First-principles data

hybrid DFT (HSE06) run on ordered Ba0.5Sr0.5Zn (space group No. 123), neutral barium vacancy, 32-site supercell finished: near-Fermi-level density of states (DOS, window half-width ≈ 0.4 eV) = 0.725 states/eV per atom
HSE06+D3(BJ) run on Sn2Pt2S5Se3 (space group No. 6), phosphorus-for-sulfur substitution (site 2 of 5), substitution level 1/10 (remark: doubtful: the cell isn't fully relaxed) finished: ΔE_sub = 1.8 eV
TM run on NbSn3S7Se (space group No. 156), gallium-for-tin substitution (site 3 of 3), substitution level 1/9 finished: near-Fermi-level density of states (DOS, window half-width ≈ 0.4 eV) = 0.389 states/eV per atom
DFT (LDA) run on In2S2Se, neutral sulfur vacancy in a sheet, 35-site supercell (remark: doubtful) finished: work function = 5.4 eV
PET-MAD-S 1.6 (machine-learned potential) run on HfZr2TiN4 (space group No. 156) finished: formation energy = -1.9 eV/atom
MACE-MPA-0 (machine-learned potential) run on HfCoSi (space group No. 139) finished: isotropic shear modulus μ (Hill approximation) = 85.14 GPa, modulus of elasticity (Hill average) = 216.1 GPa, C11 = 227.4 GPa, C12 = 102.0 GPa, C13 = 122.4 GPa, C33 = 261.7 GPa
DFT (r2SCAN) run on GeSi5 (space group Cc) finished: a-axis length = 6.703 Å, b = 11.63 Å, unit-cell parameter c = 6.705 Å
DFT (LDA) run on TaMnNiRh5 (space group Pmmm) (remark: doubtful: it includes the strain energy of another functional's geometry) finished: TaMnRh6–TaMnNi6 mixing energy (P4/mmm endmembers as reference) = 11.07 meV/atom
DFT-PBEsol run on MgGePAs (space group No. 24) finished: orientationally averaged effective hole mass (harmonic average) = 0.209 m_0, isotropic shear modulus μ (Hill approximation) = 27.52 GPa, modulus of elasticity (Hill average) = 72.01 GPa, highest zone-center phonon frequency of the computed cell = 362.6 cm-1, Poisson's ratio from the Hill-averaged bulk and shear moduli = 0.308, longitudinal sound velocity v_l (polycrystalline) = 5.232 km/s
PET-OMAD-S (machine-learned potential) run on TaV2Ge2 (space group No. 127) finished: formation energy = -0.3 eV/atom
DFT-PBEsol run on Mn2FeGe (space group No. 216) (remark: doubtful) finished: a-axis length = 5.633 Å, mass per unit volume = 8.860 g/cm3, ⟨d_NN⟩ = 2.439 Å, smallest interatomic separation = 2.439 Å
DFT (r2SCAN) run on CaIrAl4Si2 (space group No. 123) finished: a-axis length = 4.143 Å, unit-cell parameter c = 8.368 Å
hybrid DFT (HSE06) run on RhCo2Ni2Al5 (space group P4/mmm), (110) surface, 4.0 Å film finished: theoretical bandgap = 0.0 eV
DFT-PBEsol run on Mg6LaSc (space group P4/mmm), neutral Sc-on-Mg antisite (next to 2 La, 10 Mg and 2 Sc), 32-atom cell, from the pure elements finished: formation energy = 0.5 eV
vdW-DF-cx run on Cu2InAlSe4 (space group No. 121), (100)-oriented surface, thickness t = 14.2 Å finished: ionization potential (IP) = 4.7 eV
r2SCAN+rVV10 run on ordered Sn0.5Ge0.5Te (space group No. 26), 2D sheet, 3 ML finished: energy of cleavage = 0.5 J/m²
DFT (r2SCAN) run on Co2Ag3Cu3 (space group R-3m) finished: near-Fermi-level density of states (DOS, window half-width ≈ 0.4 eV) = 0.454 states/eV per atom, spin polarization near the Fermi level = -40.97 %, maximum spin magnetic moment on a single atom = 2.020 Bohr magnetons
DFT-PBEsol run on wolframite-type gallium tantalate, (010)-oriented surface, thickness t = 5.6 Å (remark: doubtful: the cells may differ in a second way, such as a distortion that only some of them made, so their differences needn't come from the stated change) finished: EA = 3.9 eV
r2SCAN+D3(BJ)-ATM run on Ta5Te2 (space group No. 139), 2D sheet, 2 ML finished: energy of cleavage = 0.5 J/m²
PBEsol+DMFT run on YMn2Al2C (space group No. 123), neutral aluminum vacancy, 24-site supercell finished: largest long-lived d-shell local moment in the paramagnetic state = 1.385 Bohr magnetons, max. d-shell μ_inst = 2.333 Bohr magnetons
optPBE-vdW run on manganese aluminum boride MAB phase finished: magnetic moment per atom = 0.1 Bohr magnetons per atom
DFT (r2SCAN) run on Mo2SSe2Te (space group No. 187), neutral molybdenum vacancy (next to 3 Se and 3 Te), 36-site supercell (remark: doubtful) finished: total magnetization of the cell = 0.125 Bohr magnetons, maximum spin magnetic moment on a single atom = 0.037 Bohr magnetons
PET-OMat-S (machine-learned potential) run on Cu2MoSe4 (space group No. 121), neutral copper vacancy, 35-atom simulation cell, with respect to the elemental phases (remark: doubtful: it includes the strain energy of another functional's geometry) finished: formation energy = 0.9 eV
r2SCAN+SOC run on BaIrRhB2 (space group No. 119), sulfur-for-boron substitution, substitution level 1/10 (remark: doubtful: it includes the strain energy of another functional's geometry) finished: ΔE_sub = -0.5 eV
DFT-PBEsol run on Li2Ta5NbO16 (space group No. 7) (remark: doubtful) finished: orientationally averaged effective hole mass (harmonic average) = 2.224 m_0
hybrid DFT (HSE06) run on Hg3STe2 (space group No. 44) (remark: doubtful: it includes the strain energy of another functional's geometry) finished: formation energy = -0.2 eV/atom
vdW-DF3-opt1 run on LaYCu2S2Te2 (space group No. 7) finished: formation energy = -1.3 eV/atom
DFT (r2SCAN) run on Ba3Pd3GaSi2Ge6 (space group No. 42) finished: mass per unit volume = 6.701 g/cm3, ⟨d_NN⟩ = 2.710 Å, a-axis length = 6.426 Å, b = 19.39 Å, unit-cell parameter c = 10.29 Å, average distance between Si and its 5 nearest neighbours = 2.624 Å
DFT-PBEsol run on YCo2Ge2 (space group No. 139), (100)-oriented surface, thickness t = 5.8 Å finished: work function = 4.2 eV
LAK run on TaMo3Ge4Si4 (space group No. 6) finished: near-Fermi-level density of states (DOS, window half-width ≈ 0.4 eV) = 0.195 states/eV per atom
DFT (r2SCAN) run on ordered In0.5Al0.5Sb (space group No. 115), (100)-oriented surface, thickness t = 20.2 Å finished: EA = 3.9 eV
DFT-PBEsol run on In3GaP3Sb (space group Amm2), neutral Ga interstitial, 32-atom cell, from the pure elements finished: formation energy = 2.0 eV